{"formula": "ordered Ga0.2Al0.8As", "sg": "I-4, #82", "xc": "GGA-PBEsol", "static dielectric constant": 12}
{"formula": "BaSrAuBi intermetallic", "sg": "F-43m, #216", "xc": "GGA-PBEsol", "remark": "doubtful", "static dielectric constant": 40}
{"formula": "ordered GaP0.75As0.25", "sg": "P3m1, #156", "case": "-0.5% biaxial strain in the (11-20) plane", "xc": "r²SCAN", "static dielectric constant": 11}
{"formula": "sodium aluminum tin telluride NaAlSnTe4", "sg": "I-4, #82", "xc": "r²SCAN", "static dielectric constant": 9}